Computed values

nickel tin antimonide (Ni₆SnSb) in P-6m2, hexagonal by SevenNet-l3i5 (machine-learned potential) (remark: without LO-TO splitting) => top optical phonon 251 cm-1
barium lead oxide (BaPb₃O₄) in I4mm, tetragonal, at the lattice parameters of SrPb₃O₄ by DFT (r2SCAN) (remark: without LO-TO splitting) => top optical phonon 476 cm-1
Ga6PSb5 in Pmm2 by DFT (r2SCAN) (remark: without LO-TO splitting) => top optical phonon 338 cm-1
Zn₂AlPN₄ in I-4, tetragonal by PET-OMAD-S (machine-learned potential) (remark: without LO-TO splitting) => top optical phonon 871 cm-1
YVOSe₂ in C2/m, monoclinic by DFT (r2SCAN) (remark: without LO-TO splitting) => top optical phonon 499 cm-1
ZrNb5 in Cmmm, at 7.5 GPa by DFT (r2SCAN) (remark: without LO-TO splitting) => top optical phonon 221 cm-1
barium nickel phosphide (BaNi₂P₂) in I4/mmm, tetragonal, at a pressure of 1.5 GPa by optPBE-vdW (remark: without LO-TO splitting) => top optical phonon 320 cm-1
TaNbAs₂O₁₀ in Amm2, orthorhombic by DFT-PBEsol (remark: without LO-TO splitting) => top optical phonon 984 cm-1